{"formula": "wurtzite CuH", "case": "(0001)-plane biaxial strain: -2.4%", "xc": "TPSS", "electron effective mass [m_0]": 0.50}
{"formula": "Cd3STe2", "sg": "Imm2", "case": "(001)-plane biaxial strain: -2%", "xc": "WC", "electron effective mass [m_0]": 0.07}
{"formula": "C6H22Br4N2Sn", "sg": "P-1", "case": "at 1 gigapascals", "xc": "EV93", "electron effective mass [m_0]": 1.26}
{"formula": "C12H12S4", "sg": "C2/m", "case": "at 4.5 gigapascals", "xc": "HISS+SOC", "electron effective mass [m_0]": 1.22}
{"formula": "Cs3SO4F", "sg": "P-43m", "xc": "r2SCAN", "electron effective mass [m_0]": 0.47}
{"formula": "Cd6STe5", "sg": "P3m1", "xc": "LDA", "remark": "doubtful: the gap is so narrow that the bands may be inverted", "electron effective mass [m_0]": 0.05}
{"formula": "La3YAl2O9", "sg": "P3m1", "xc": "PBEsol", "electron effective mass [m_0]": 0.57}
{"formula": "GaAlAs2", "sg": "P-4m2", "xc": "PBEsol", "electron effective mass [m_0]": 0.07}